First-principles data

Q: What does LC-ωPBE-D3(BJ)/SMD//B3LYP-D4 with no outer waters give for the aqueous conversion of [PbF(OH)(H2O)2] (seesaw, singlet) to [PbF(OH)(H2O)] (trigonal pyramidal, singlet) (equation balanced using liquid H2O) (remark: not checked against measurements)?
A: The standard free energy change ΔG° at 25 °C is -8.4 kJ/mol.

Q: What does r²SCAN give for B at the Σ9 (114)[1-10] symmetric tilt grain boundary in bcc W (at interstitial sites, 2.35 atoms nm⁻² of solute)?
A: The shortest B-W contact is 2.26 Å, the Bader partial charge on the B solute is -1.20 e and the Δδ_n (normal expansion, relative to clean GB) is 0.08 Å.

Task: estimate the RPBE//rev-vdW-DF2 result for the reaction CH2N* → HCN* + H* on N/Ti-terminated TiN(100) (remark: the top lies below the separated reactants or products).
Answer: barrier height from the adsorbed reactant to the transition state 1.03 eV

Q: What does optB88-vdW on rev-vdW-DF2 geometries give for an ordered monolayer of the amine C10H6F17N (R-NH2 → RNH2*, R = 1H,1H,2H,2H-perfluorodecyl) on bare (-111)-oriented monoclinic HfO2 surface (areal density 2.29 nm⁻², 1-molecule supercell) (remark: this kind of calculation missed its lab check; such changes were mostly too negative)?
A: The ΔΦ (vacuum level shift, no band bending) is -0.66 eV.

Q: What does r²SCAN give for antipolar o-ZrO2 (Pbca) with 3.12% Be cation substitution compensated by 1.56% vacancies on the O sublattice (stress-free, Zr31BeO63 SQS supercell, one configuration) (remark: not checked against measurements)?
A: The short lattice constant of the pseudocubic cell is 5.033 Å, the intermediate pseudocubic lattice parameter is 5.110 Å and the long-axis lattice parameter of the pseudocubic cell is 5.278 Å.

Q: What does r2SCAN with HSE06 band edges give for interstitial Na in MgAl2O4 spinel [Fd-3m] (in the growth that favours it most, with chemical potentials relative to the elements of -0.04 eV for Na) (remark: a lower state may be missing; not checked against measurements)?
A: The formation energy E_f of the defect with charge +1 for a Fermi level at the top of the valence band is -1.35 eV and the defect formation energy E^f for a mid-gap Fermi level is 2.24 eV.

Q: What does r²SCAN give for interstitial H at the coincidence interface of Pnma NiSi(010) with Ta-terminated WC-type TaN(0001) (1 solute per 1.42 nm², 5:19 surface unit cell match, twist angle 7.4°, TaN strain 3.5% and -3%) (remark: not checked against measurements; an idealized interface, with no sites tried inside the TaN; the host has moments that may be an artifact; the conductor would break within itself first)?
A: The interstitial-solute segregation energy to the NiSi fracture surface from bulk NiSi (negative for favorable segregation) is -1.49 eV.

Q: What does vdW-DF2 give for HCHO adsorbed at the bare (110) facet of NiAl (undissociated, 1.08 molecules/nm²)?
A: The shortest bond from adsorbate C to surface Ni is 1.98 Å.

Q: What does optB88-vdW//rev-vdW-DF2 give for the elementary step SiBr3CH3* + * → SiBr2CH3* + Br* on tetragonal WSi2(112) with Si termination (remark: the same calculation in rev-vdW-DF2 missed its lab check)?
A: The barrier height from the adsorbed reactant to the transition state is 0.50 eV and the apparent activation energy relative to the gas-phase reactant is -0.14 eV.

Task: estimate the PBE0-D3(BJ)//ωB97X-D3(BJ) result for the gas-phase dissociative electron attachment e⁻ + CS → C⁻ + S (remark: not checked against measurements).
Answer: 0 K thermochemical limit for the reaction 5.80 eV

Q: What does DD-r2SCAN give for the P-vacancy pair (P_Ge–Va_Si) in zinc-blende Si0.5Ge0.5 (chemically ordered alloy, most stable configuration at every charge state) (remark: the spin is unsure; not checked against measurements)?
A: The charge-state -1 relaxation volume, Fermi level pinned to the valence band edge is -16.8 Å^3, the relaxation volume of the defect with charge -1, electron chemical potential at the CBM is -14.1 Å^3, the slope of defect formation energy vs. (001) biaxial tensile strain, charge state -1, Fermi level at VBM is 118 meV/%, the strain sensitivity of the defect formation energy under [110] uniaxial tensile stress, signed minimum over orientations (q = -1, Fermi level at VBM) is 16 meV/% and the maximum strain derivative of the defect formation energy over orientations, uniaxial tension along [110], charge state -1, Fermi level at the VBM is 98 meV/%.

Task: estimate the optB88-vdW//rev-vdW-DF2 result for the reaction Ru(CH3)Cp(CO)* → RuCp(CO)* + CH3* on Ru(0001) (remark: the same calculation in rev-vdW-DF2 missed its lab check).
Answer: barrier height from the adsorbed reactant to the transition state 0.05 eV

Q: What does RPBE//rev-vdW-DF2 give for the reaction Sc(N(CH3)2)3(g) + 3/2 [AlCl3]2(g) + 3 H2(g) → Al3Sc(s) + 3 HCN(g) + 3 CH4(g) + 9 HCl(g) (remark: this method missed its lab check, putting depositions too far uphill)?
A: The ΔE_el for the reaction is 11.96 eV, the Δ_rG at 200 °C, p_i = 1 bar for every gas is 4.81 eV, the Δ_rG at 300 °C, p_i = 1 bar for every gas is 3.47 eV and the Δ_rG at 400 °C, p_i = 1 bar for every gas is 2.15 eV.

Task: estimate the HSE06 on r2SCAN geometries result for an O atom (bonded to 3 Ga and 1 Zn; 3.23 Å from the defect) at interstitial H (charge -1; as H on metal; nearest metals Zn at 1.7 Å, Zn at 1.8 Å, Zn at 1.9 Å, Ga at 3.1 Å and Ga at 3.5 Å) in amorphous Ga-Zn oxide (Ga:Zn = 2:1) (remark: such values missed their lab check; a learned potential made the glass; usually not the lowest form at this charge; includes a lasting rearrangement of the glass).
Answer: ¹⁷O NMR quadrupolar coupling parameter C_Q -1.95 MHz

Task: estimate the HSE06 ΔSCF on r2SCAN geometries result for the metal atom (of those within 4 Å) whose 1s level changes most at interstitial H (charge +1) in amorphous oxide with a metal composition of In:Ga:Zn = 3:1:2 (remark: not checked against measurements; a learned potential made the glass; some sites aren't minima in HSE06; some sites include a lasting rearrangement of the glass).
Answer: site-to-site variation (1σ) in the Ga 2p core-level shift across the 6 sites where the atom in question is Ga 0.39 eV and site-to-site variation (1σ) in the In 3d core-level shift across the 10 sites where the atom in question is In 0.22 eV

Task: estimate the ωB97M-V//ωB97X-D3(BJ) result for gaseous Rh(CO)(SMe2) (name: carbonyl(dimethyl sulfide)rhodium) (remark: not checked against measurements; a ground state's spin is unsure).
Answer: adiabatic ionization energy 6.79 eV